First-principles data

r²SCAN gives the (301̄) surface plane of Ga₂Mg₂SrN₄ (Cm) (remark: may be polar) a surface energy of 1.30 J/m².
r²SCAN+U predicts that NiAsO3 (P-31m) (temperature: 300) (remark: without scattering by spins) has a lattice thermal conductivity in its best direction at 300 K by the Boltzmann equation in r2SCAN+U of 21.23 W/(m K), a mean lattice thermal conductivity with one isotope of each element at 300 K by the Boltzmann equation in r2SCAN+U of 19.24 W/(m K), a lattice thermal conductivity along a at 300 K by the Boltzmann equation in r2SCAN+U of 21.23 W/(m K), a lattice thermal conductivity along b at 300 K by the Boltzmann equation in r2SCAN+U of 21.23 W/(m K) and a lattice thermal conductivity along c at 300 K by the Boltzmann equation in r2SCAN+U of 14.75 W/(m K).
AMSET without the carriers' screening of phonons (r²SCAN's bands fitted to HSE06's, with spin-orbit coupling) predicts that Ni₃Ca₂O₈ (C2/m) has a mobility of electrons at 600 K by AMSET of 3 cm²/(V s), a peak power factor with electrons at 600 K by AMSET of 7.2 μW/(cm K²), a Seebeck coefficient with 10¹⁹ electrons per cm³ at 600 K by AMSET of -529 μV/K, a peak figure of merit with electrons at 600 K for an assumed lattice of 0.38, a mobility of electrons at 600 K by AMSET along the second-best axis of 3 cm²/(V s) and a rate at which polar phonons scatter electrons in the pure crystal at 600 K of 220.0 per ps.
r²SCAN gives Mn₈Ge (Fmmm) a formation energy of -0.04 eV per atom.
HSE gives Al₂SrAs₂O₇ (R32) a calculated least direct gap of 5.73 eV, a calculated band gap with spin-orbit coupling of 5.64 eV, a density of 3.61 g/cm³ and an energy above competing phases of -9 meV/atom.
Boltzmann equation in the hybrid HSE06 gives LaHfSbO6 (P312) a share of the lattice thermal conductivity that is tunnelling between modes at 300 K by the Boltzmann equation in HSE06 of 2.69 %, a ratio of the best direction's lattice thermal conductivity to the worst's at 300 K by the Boltzmann equation in HSE06 of 1.47, a lattice thermal conductivity in its worst direction at 300 K by the Boltzmann equation in HSE06 of 4.78 W/(m K), a mean width of the phonons, as a share of their frequency, in HSE06 at 300 K of 1.3 % and a mean lattice thermal conductivity at 300 K by the Boltzmann equation in HSE06 of 6.28 W/(m K).
r²SCAN gives gamma-lithium iron(III) oxide a magnetic moment of 0.00 μB per atom.
r²SCAN+rVV10 gives the (100) surface plane of Al₂ZnGeN₄ (Pmn2₁) a surface energy of 2.43 J/m².
r²SCAN gives Ti4CN3 (Cmmm) a magnetic moment of 0.00 μB per atom.
r²SCAN predicts that InO (I4/mmm) has a lattice thermal conductivity along a at 300 K by the Boltzmann equation in r2SCAN of 25.13 W/(m K), a lattice thermal conductivity along b at 300 K by the Boltzmann equation in r2SCAN of 25.13 W/(m K), a lattice thermal conductivity along c at 300 K by the Boltzmann equation in r2SCAN of 20.35 W/(m K), a free path beyond which half of the heat is carried at 300 K by the Boltzmann equation in r2SCAN of 120.0 nm, a mean lattice thermal conductivity with one isotope of each element at 300 K by the Boltzmann equation in r2SCAN of 23.56 W/(m K) and a share of the heat-carrying phonons' scattering that is by four-phonon collisions at 300 K by the Boltzmann equation in r2SCAN of 6.2 %.
HSE gives double perovskite Ba2MgWO6 (Fm-3m) a calculated least direct gap of 4.47 eV, a density of 7.23 g/cm³ and an energy above competing phases of -44 meV/atom.
r²SCAN gives TlMoHf₂ (P4/mmm) a magnetic moment of 0.00 μB per atom.
HSE predicts that AlGa₂P₃ (I4̄m2) has a calculated least direct gap of 2.51 eV.
optB86b-vdW gives HgP2 (P63/mmc) a formation energy of 0.02 eV per atom.
GGA-PBEsol gives V₂Ti₃Ge₃ (P6₃/mcm) a calculated band gap of 0.00 eV.
linear response in r²SCAN predicts that Mo2BC (Cmcm) has an electron-phonon coupling λ in r2SCAN of 0.99.